Computed values

C6Ti2V3Zr (P-1, no. 2), neutral missing Ti atom (Va_Ti), 24-atom cell, from the pure elements
functional: r2SCAN+SOC
remark: doubtful: it includes the strain energy of another functional's geometry
ΔEf: 6.89 eV

CdZnSe2 (Pmn21), neutral Se vacancy (next to 3 Cd and 1 Zn), 32-atom cell, from the pure elements
functional: HSE06
remark: doubtful: it includes the strain energy of another functional's geometry
ΔEf: 2.54 eV

Ge5N8Si (Pm, no. 6), neutral Si-on-Ge antisite (Si_Ge) (site 5 of 5), 28-atom cell, from the pure elements
functional: PBEsol
ΔEf: -2.39 eV

K2NaRhH6 (P-3m1), neutral H vacancy, 30-atom cell, from the pure elements
functional: SevenNet-l3i5 (machine-learned potential)
ΔEf: 0.96 eV